Ba2CaP2 (space group No. 63) by r2SCAN+rVV10 -> density 3.79 g/cm3, energy relative to competing phases 31 meV per atom, atomisation energy per atom 4.03 eV atom⁻¹
TiNbC2 (space group No. 166) by DFT-r2SCAN -> density 6.39 g/cm3, energy relative to competing phases 7 meV per atom, atomisation energy per atom 7.43 eV atom⁻¹, DOS at E_F 0.30 per eV per atom
La3Ga8 (space group No. 71) by DFT-r2SCAN -> density 6.65 g/cm3, energy relative to competing phases -9 meV per atom, atomisation energy per atom 3.86 eV atom⁻¹, DOS at E_F 0.27 per eV per atom
Lu3Rh2In3 (space group No. 189) by DFT-r2SCAN -> density 10.38 g/cm3, energy relative to competing phases 32 meV per atom, atomisation energy per atom 4.64 eV atom⁻¹, DOS at E_F 0.40 per eV per atom
InAl3P4 (space group No. 215) by r2SCAN+rVV10 -> density 3.07 g/cm3, energy relative to competing phases 11 meV per atom, atomisation energy per atom 4.13 eV atom⁻¹
SrS3 (strontium trisulfide) (space group No. 51) by DFT-r2SCAN -> density 3.19 g/cm3, energy relative to competing phases 178 meV per atom, atomisation energy per atom 3.72 eV atom⁻¹
MgSc2O4 (space group No. 62) by DFT-r2SCAN -> density 3.64 g/cm3, energy relative to competing phases 127 meV per atom, atomisation energy per atom 6.50 eV atom⁻¹
BaSb2O6 (barium metaantimonate) (space group No. 162) by DFT-r2SCAN -> density 5.56 g/cm3, energy relative to competing phases -155 meV per atom, atomisation energy per atom 4.76 eV atom⁻¹
2H delafossite silver aluminium oxide by DFT-r2SCAN -> density 6.29 g/cm3, energy relative to competing phases -59 meV per atom, atomisation energy per atom 5.22 eV atom⁻¹
Ti5O (space group No. 15) by DFT-r2SCAN -> density 4.75 g/cm3, energy relative to competing phases 12 meV per atom, atomisation energy per atom 5.39 eV atom⁻¹, DOS at E_F 0.64 per eV per atom
La3Sb5O12 (space group I-43m) by DFT-r2SCAN -> density 5.77 g/cm3, energy relative to competing phases -44 meV per atom, atomisation energy per atom 5.30 eV atom⁻¹
Cd4TeS3 (space group No. 215) by DFT-r2SCAN -> density 5.06 g/cm3, energy relative to competing phases 34 meV per atom, atomisation energy per atom 2.64 eV atom⁻¹
Y5Ti3N8 (space group No. 166) by DFT-r2SCAN -> density 5.84 g/cm3, energy relative to competing phases 144 meV per atom, atomisation energy per atom 6.37 eV atom⁻¹, DOS at E_F 0.29 per eV per atom
Rh3Pt (space group I4/mmm) by DFT-r2SCAN -> density 14.83 g/cm3, energy relative to competing phases -1 meV per atom, atomisation energy per atom 5.52 eV atom⁻¹, DOS at E_F 1.42 per eV per atom
tetragonal Pt3Al (space group No. 127) by DFT-r2SCAN -> density 17.23 g/cm3, energy relative to competing phases -36 meV per atom, atomisation energy per atom 5.89 eV atom⁻¹, DOS at E_F 0.51 per eV per atom; vs measured: Pt3Al (phase not stated): density = 17.453 g/cm³ (X-ray)
monoclinic gallium sesquioxide, nonmagnetic calculation by DFT-r2SCAN -> density 5.93 g/cm3, atomisation energy per atom 4.93 eV atom⁻¹; vs measured: Ga2O3 (C2/m): cohesive energy = 4.94 eV per atom (heats of formation); Ga2O3 (β, C2/m): density = 5.88 g/cm³ (X-ray density)
Pt2Mo-type VNi2 by DFT-r2SCAN -> density 8.40 g/cm3, energy relative to competing phases -11 meV per atom, atomisation energy per atom 4.86 eV atom⁻¹, DOS at E_F 0.82 per eV per atom
MgCd2ZnTe4 (space group I-4) by DFT-r2SCAN -> density 5.17 g/cm3, energy relative to competing phases 8 meV per atom, atomisation energy per atom 2.48 eV atom⁻¹
BGO (bismuth orthogermanate) by DFT-r2SCAN -> density 7.06 g/cm3, energy relative to competing phases -25 meV per atom, atomisation energy per atom 4.49 eV atom⁻¹; vs measured: density = 7.13 g/cm³ (298 K)
Hf5Si3 (space group P63/mcm) by DFT-r2SCAN -> density 11.06 g/cm3, energy relative to competing phases 38 meV per atom, atomisation energy per atom 6.51 eV atom⁻¹, DOS at E_F 0.36 per eV per atom; vs measured: density = 10.837 g/cm³ (X-ray)
Mn3Co4Ga (space group No. 139) by DFT-r2SCAN -> density 8.54 g/cm3, energy relative to competing phases 46 meV per atom, atomisation energy per atom 4.09 eV atom⁻¹, DOS at E_F 0.62 per eV per atom
Mo2C (molybdenum hemicarbide) (space group No. 60) by r2SCAN+rVV10 -> density 9.15 g/cm3, energy relative to competing phases -21 meV per atom, atomisation energy per atom 6.72 eV atom⁻¹, DOS at E_F 0.51 per eV per atom; vs measured: density = 9.18 g/cm³ (β, orthorhombic); Mo2C (β, hexagonal, P63/mmc): cohesive energy = 7.18 eV per atom (atomization energy from thermochemical data at 298 K)
Sc2(SeO3)3 (scandium(III) selenite) (space group No. 176) by DFT-r2SCAN -> density 3.51 g/cm3, energy relative to competing phases -32 meV per atom, atomisation energy per atom 4.88 eV atom⁻¹
antiperovskite Sr3GeO (space group No. 62) by DFT-r2SCAN -> density 4.53 g/cm3, energy relative to competing phases -17 meV per atom, atomisation energy per atom 4.02 eV atom⁻¹
Mg3MoO6 (space group R3) by DFT-r2SCAN -> density 4.20 g/cm3, energy relative to competing phases 44 meV per atom, atomisation energy per atom 5.42 eV atom⁻¹
CaMg5Zn2 (space group No. 71) by DFT-r2SCAN -> density 2.73 g/cm3, energy relative to competing phases 13 meV per atom, atomisation energy per atom 1.81 eV atom⁻¹, DOS at E_F 0.38 per eV per atom
CuZn2AlSe4 (space group I-42m) by r2SCAN+rVV10 -> density 5.09 g/cm3, energy relative to competing phases 0 meV per atom, atomisation energy per atom 3.54 eV atom⁻¹
Ti2AlN MAX phase by DFT-r2SCAN -> density 4.34 g/cm3, energy relative to competing phases -30 meV per atom, atomisation energy per atom 5.73 eV atom⁻¹, DOS at E_F 0.46 per eV per atom; vs measured: density = 4.31 g/cm³ (ceramic)
GeNbTe6 (space group No. 6) by DFT-r2SCAN -> density 6.50 g/cm3, energy relative to competing phases 134 meV per atom, atomisation energy per atom 3.11 eV atom⁻¹, DOS at E_F 0.37 per eV per atom
MgCuGa (space group No. 38) by DFT-r2SCAN -> density 5.63 g/cm3, energy relative to competing phases 47 meV per atom, atomisation energy per atom 2.99 eV atom⁻¹, DOS at E_F 0.26 per eV per atom
CoGaGe2 (space group No. 63) by DFT-r2SCAN -> density 7.65 g/cm3, energy relative to competing phases 167 meV per atom, atomisation energy per atom 3.77 eV atom⁻¹, DOS at E_F 0.32 per eV per atom
Ca3Lu4O9 (space group No. 155) by DFT-r2SCAN -> density 6.95 g/cm3, energy relative to competing phases 115 meV per atom, atomisation energy per atom 6.58 eV atom⁻¹